Computed values

compound  case  functional  remark  result
aqueous In(OH)2(H2O)-NHIn(OH)2(H2O) + OH⁻ reaction (In–N cleavage, InN cluster model)  3 extra explicit H2O, [etchant] = 1 M, hydrolysis pathway  r²SCAN-D4/SMD//B3LYP-D4  this method missed its lab check; the metal has fewer neighbors than in many solids, so may react far more easily than its film; the metal may hold too few waters; ωB97M-V's barriers on metals are below measured ones; forms with a further bridge, which can be much lower, were left out  effective activation Gibbs energy at 25 °C (maximum rise above the lowest preceding minimum, reactants included) 54.2 kJ mol⁻¹; decadic logarithm of the Eyring–Polanyi rate per bond in s⁻¹ at 25 °C with etchant at 1 mol dm⁻³ 3.3
aqueous cleavage of the Si-H bond of Si(OSiH3)(SiH3)2-H (a cluster model of silicon's native oxide) by F⁻  plus 3 explicit H2O, etchant conc. 1 M, proceeding associatively  ωB97M-V/C-PCM//B3LYP-D4  this method missed its lab check  effective activation Gibbs energy at 25 °C (maximum rise above the lowest preceding minimum, reactants included) 89.1 kJ mol⁻¹; decadic logarithm of the Eyring–Polanyi rate per bond in s⁻¹ at 25 °C with etchant at 1 mol dm⁻³ -2.8
rupture of the Si–N bond of SiF3-N(SiH3)2 (a molecular model of silicon nitride) by the OH⁻ anion together with the N(CH3)4⁺ cation in water  3 additional explicit water molecules, 1 M preassociated etchant, associative pathway  ωB97M-V/SMD//B3LYP-D4  this method missed its lab check; ωB97M-V's Si-N barriers are far below those from measured etch rates  effective activation Gibbs energy at 25 °C (maximum rise above the lowest preceding minimum, reactants included) 86.2 kJ mol⁻¹; log10 of the Eyring rate constant per bond (s⁻¹) at 25 °C and 1 M preassociated etchant -2.3
the aqueous cleavage of the Zn-O bond of Zn(OH)(H2O)2-OIn(OH)2(H2O) (a cluster model of an oxide of In, Ga, Zn or Sn, such as IGZO or ITO) by OH⁻  3 further explicit waters, etchant at 1 mol/L, hydrolysis  ωB97M-V/SMD//B3LYP-D4  this method missed its lab check; the metal has fewer neighbors than in many solids, so may react far more easily than its film; the metal may hold too few waters; ωB97M-V's barriers on metals are below measured ones; forms with a further bridge, which can be much lower, were left out  effective activation Gibbs energy at 25 °C (maximum rise above the lowest preceding minimum, reactants included) 47.8 kJ mol⁻¹; decadic logarithm of the Eyring–Polanyi rate per bond in s⁻¹ at 25 °C with etchant at 1 mol dm⁻³ 4.4
HF2⁻ attack on Si(GeH3)(SiH3)2–H (molecular model of SiGe) in water with rupture of the Si–H bond  reactants plus 3 explicit H2O, etchant conc. 1 M, direct non-adduct route  ωB97M-V/C-PCM//B3LYP-D4  this method missed its lab check  effective activation Gibbs energy at 25 °C (maximum rise above the lowest preceding minimum, reactants included) 97.9 kJ mol⁻¹; decadic logarithm of the Eyring–Polanyi rate per bond in s⁻¹ at 25 °C with etchant at 1 mol dm⁻³ -4.4
the aqueous oxidation of the Ge-H bond of GeH(SiH3)F-H (a cluster model of SiGe) by peracetic acid  3 further explicit waters, etchant at 1 mol/L, an alternative to the lowest path found, one-step oxidation  ωB97M-V/C-PCM//B3LYP-D4  this method missed its lab check; probably too high, as this functional overestimates saddles with a long O-O bond; ωB97M-V's barriers for Ge and SiGe are far above those from measured etch rates  effective activation Gibbs energy at 25 °C (maximum rise above the lowest preceding minimum, reactants included) 133.6 kJ mol⁻¹
the aqueous cleavage of the Si-N bond of Si(NH2)3-N(SiH3)2 (a cluster model of silicon nitride) by water (helped by NH4⁺)  3 further explicit waters, etchant at 1 mol/L, an alternative to the lowest path found, associative path  r²SCAN-D4/SMD//B3LYP-D4  this method missed its lab check; ωB97M-V's Si-N barriers are far below those from measured etch rates  effective activation Gibbs energy at 25 °C (maximum rise above the lowest preceding minimum, reactants included) 86.3 kJ mol⁻¹
the aqueous oxidation of the Ge-Ge bond of GeH2(GeH3)-GeH3 (a cluster model of germanium) by H2SO5  3 further explicit waters, etchant at 1 mol/L, its parts already together, one-step oxidation  ωB97M-V/SMD//B3LYP-D4  this method missed its lab check; B3LYP-D4 and ωB97M-V disagree, so the saddle may be misplaced; probably too high, as this functional overestimates saddles with a long O-O bond; ωB97M-V's barriers for Ge and SiGe are far above those from measured etch rates  effective activation Gibbs energy at 25 °C (maximum rise above the lowest preceding minimum, reactants included) 146.9 kJ mol⁻¹; log10 of the Eyring rate constant per bond (s⁻¹) at 25 °C and 1 M preassociated etchant -12.9
HO2⁻-induced Ti–O scission in Ti(OH)3-OTi(OH)3 (a cluster mimicking TiO2) in aqueous medium via a pathway that preserves the reagent's O–O bond  3 additional explicit water molecules, 1 M etchant, pathway in which the metal first binds the incoming group  r²SCAN-D4/SMD//B3LYP-D4  this method missed its lab check; the metal has fewer neighbors than in many solids, so may react far more easily than its film; the metal may hold too few waters; ωB97M-V's barriers on metals are below measured ones; forms with a further bridge, which can be much lower, were left out  effective activation Gibbs energy at 25 °C (maximum rise above the lowest preceding minimum, reactants included) 52.9 kJ mol⁻¹; decadic logarithm of the Eyring–Polanyi rate per bond in s⁻¹ at 25 °C with etchant at 1 mol dm⁻³ 3.5
F⁻-assisted hydrolysis of the Si–Si bond in the silicon cluster model SiH(SiH3)2-SiH3 in aqueous solution  plus 3 explicit H2O, etchant conc. 1 M, proceeding associatively  ωB97M-V/SMD//B3LYP-D4  this method missed its lab check  effective activation Gibbs energy at 25 °C (maximum rise above the lowest preceding minimum, reactants included) 123.0 kJ mol⁻¹; decadic logarithm of the Eyring–Polanyi rate per bond in s⁻¹ at 25 °C with etchant at 1 mol dm⁻³ -8.8; decimal logarithm of the second-order Eyring rate coefficient per bond in dm³ mol⁻¹ s⁻¹ at 25 °C and infinite dilution -8.8
hydrolysis of the Si–N bond in the SiCN cluster model Si(NH2)3-NHSi(CH3)3 by H2O in aqueous solution  associative pathway in pure water, 3 extra explicit H2O  LC-ωPBE-D3(BJ)/SMD//B3LYP-D4  this method missed its lab check; ωB97M-V's Si-N barriers are far below those from measured etch rates  effective activation Gibbs energy at 25 °C (maximum rise above the lowest preceding minimum, reactants included) 75.3 kJ mol⁻¹; decadic logarithm of the Eyring–Polanyi rate per bond in s⁻¹ at 25 °C in neat water -0.4
Si–O bond cleavage in Si(OH)3-OSi(OH)3 (a cluster model of SiO2) by H3PO4 together with H3O⁺ in aqueous solution  3 additional explicit water molecules, 1 M preassociated etchant, associative pathway  r²SCAN-D4/SMD//B3LYP-D4  this method missed its lab check  effective activation Gibbs energy at 25 °C (maximum rise above the lowest preceding minimum, reactants included) 50.8 kJ mol⁻¹; log10 of the Eyring rate constant per bond (s⁻¹) at 25 °C and 1 M preassociated etchant 3.9
aqueous cleavage of the Sb-O bond of Sb(OH)2-OSb(OH)2 (a cluster model of the native oxide of a III-V compound of Sb) by acid hydrolysis with H3O⁺  plus 3 explicit H2O, etchant conc. 1 M, proceeding associatively  ωB97M-V/SMD//B3LYP-D4  this method missed its lab check; probably too high, as the hydronium must stay beside the bond  effective activation Gibbs energy at 25 °C (maximum rise above the lowest preceding minimum, reactants included) 26.1 kJ mol⁻¹; decadic logarithm of the Eyring–Polanyi rate per bond in s⁻¹ at 25 °C with etchant at 1 mol dm⁻³ 8.2; decimal logarithm of the second-order Eyring rate coefficient per bond in dm³ mol⁻¹ s⁻¹ at 25 °C and infinite dilution 8.2
aqueous cleavage of the Sn-O bond of Sn(CH3)(OH)2-OSn(OH)2CH3 (a cluster model of a tin-oxo resist) by oxalic acid  3 additional explicit water molecules, 1 M etchant, pathway in which the metal first binds the incoming group  PBE0-D3(BJ)/SMD//B3LYP-D4  this method missed its lab check; the metal has fewer neighbors than in many solids, so may react far more easily than its film; the metal may hold too few waters; ωB97M-V's barriers on metals are below measured ones; forms with a further bridge, which can be much lower, were left out  effective activation Gibbs energy at 25 °C (maximum rise above the lowest preceding minimum, reactants included) 34.4 kJ mol⁻¹; decadic logarithm of the Eyring–Polanyi rate per bond in s⁻¹ at 25 °C with etchant at 1 mol dm⁻³ 6.8
the aqueous oxidation of the Si-Si bond of Si(SiH3)2(OH)-SiH3 (a cluster model of silicon) by peracetic acid  3 further explicit waters, etchant at 1 mol/L, multistep oxidation  ωB97M-V/C-PCM//B3LYP-D4  this method missed its lab check  effective activation Gibbs energy at 25 °C (maximum rise above the lowest preceding minimum, reactants included) 94.8 kJ mol⁻¹; decadic logarithm of the Eyring–Polanyi rate per bond in s⁻¹ at 25 °C with etchant at 1 mol dm⁻³ -3.8
OH⁻-mediated Si–N bond breaking in the Si(NHSiH3)F2-NHSiH3 cluster model of silicon nitride in water  plus 3 explicit H2O, etchant conc. 1 M, proceeding associatively  PBE0-D3(BJ)/SMD//B3LYP-D4  this method missed its lab check; ωB97M-V's Si-N barriers are far below those from measured etch rates  effective activation Gibbs energy at 25 °C (maximum rise above the lowest preceding minimum, reactants included) 46.7 kJ mol⁻¹; decadic logarithm of the Eyring–Polanyi rate per bond in s⁻¹ at 25 °C with etchant at 1 mol dm⁻³ 4.6